First-principles data

orthorhombic CaNb2O4 (space group Pbcm, No. 57), absolute temperature 300 K by r2SCAN meta-GGA -> wavenumber below which vibrational modes carry 50% of the heat current 102 cm^-1, wavenumber below which vibrational modes carry 90% of the heat current 260 cm^-1
monoclinic ordered SnSe0.2S0.8 (space group C2/m, No. 12), positive charge carriers (holes) by r2SCAN + spin-orbit coupling (remark: The undoped crystal's own electrons and holes change the coefficient by 10 μV/K or more up to 10¹⁹ per cm³ at 300 K, up to 10²⁰ at 600 K and up to 10²⁰ at 900 K, and the second set's often at heavier doping and lower temperature too. Those values, of which some even have their sign reversed, hang on the gap, and on giving electrons and holes the same relaxation time. r2SCAN usually makes a gap too narrow. HSE06 gives these bands a gap of 0.13 eV) -> S at carrier concentration 1e+18 cm⁻³ and T = 300 K 77 μV/K, S at carrier concentration 1e+19 cm⁻³ and T = 300 K 246 μV/K, S at carrier concentration 1e+20 cm⁻³ and T = 300 K 87 μV/K, S at carrier concentration 1e+21 cm⁻³ and T = 300 K 36 μV/K
K3Cu(CN)4 (space group R3c) by r2SCAN meta-GGA -> maximum polar-mode LO frequency ω_LO 2143 cm^-1
orthorhombic Mg7SiN6 (space group Ibam, No. 72), conduction electrons by HSE06 + spin-orbit coupling -> peak thermoelectric power factor per relaxation time at 300 K 2.1 ×10¹⁰ W/(m K² s), peak thermoelectric power factor per relaxation time at 600 K 5.9 ×10¹⁰ W/(m K² s), peak thermoelectric power factor per relaxation time at 900 K 11 ×10¹⁰ W/(m K² s)
orthorhombic V2P (space group Pnma, No. 62) by r2SCAN meta-GGA -> 0 K compliance matrix element S11 4.41 1/TPa, 0 K compliance matrix element S22 4.78 1/TPa, 0 K compliance matrix element S33 3.22 1/TPa, 0 K compliance matrix element S12 -2.04 1/TPa, 0 K compliance matrix element S13 -0.88 1/TPa, 0 K compliance matrix element S23 -0.94 1/TPa
monoclinic MgCoO2 (space group P21/m, No. 11) by r2SCAN+U -> frequency of the highest phonon mode 660 cm^-1, highest zone-center longitudinal optical phonon frequency 646 cm^-1, mean vibrational frequency 348 cm^-1, Debye temperature θ_D from the average phonon frequency 667 K, maximum phonon gap 0 cm^-1, zero-point energy 64.7 meV/atom
sulvanite-type Cu3NbTe4 by r2SCAN and r2SCAN+rVV10 -> electronic contribution to the dielectric constant 9.43, ε_ion 0.36, RI 3.07, linear birefringence 0.000, R (below E_g) 0.259, α_e 36.3 Å³ per formula unit
monoclinic SnTe2S6 (space group C2/m, No. 12), conduction electrons by r2SCAN + spin-orbit coupling (remark: The undoped crystal's own electrons and holes change the coefficient by 10 μV/K or more up to 10¹⁹ per cm³ at 900 K, and the second set's often at heavier doping and lower temperature too. Those values hang on the gap, and on giving electrons and holes the same relaxation time. r2SCAN usually makes a gap too narrow. HSE06 gives these bands a gap of 1.13 eV) -> S at carrier concentration 1e+18 cm⁻³ and T = 600 K -524 μV/K, S at carrier concentration 1e+19 cm⁻³ and T = 600 K -332 μV/K, S at carrier concentration 1e+20 cm⁻³ and T = 600 K -168 μV/K, S at carrier concentration 1e+21 cm⁻³ and T = 600 K -71 μV/K
monoclinic PbTiO3 (space group P2/c, No. 13) by r2SCAN meta-GGA -> hole Fröhlich coupling constant 2.97, hole-polaron binding energy E_b 172 meV, m_pol (holes) 2.5 mₑ, effective LO phonon energy ħω_LO 55 meV
rhombohedral K3Cu3P2 (space group R-3m, No. 166) by r2SCAN meta-GGA -> centroid of the K-projected phonon DOS 112 cm^-1, centroid of the Cu-projected phonon DOS 126 cm^-1, centroid of the P-projected phonon DOS 259 cm^-1
SbB3O6 (space group C2), holes by HSE06 + spin-orbit coupling -> S at carrier concentration 1e+18 cm⁻³ and T = 300 K 658 μV/K, S at carrier concentration 1e+19 cm⁻³ and T = 300 K 460 μV/K, S at carrier concentration 1e+20 cm⁻³ and T = 300 K 266 μV/K, S at carrier concentration 1e+21 cm⁻³ and T = 300 K 93 μV/K
rhombohedral CsK(ClO4)2 (space group R-3m, No. 166) by HSE06 hybrid DFT -> electronic contribution to the dielectric constant 2.15, RI 1.47, linear birefringence 0.006, R (below E_g) 0.036, α_e 13.6 Å³ per formula unit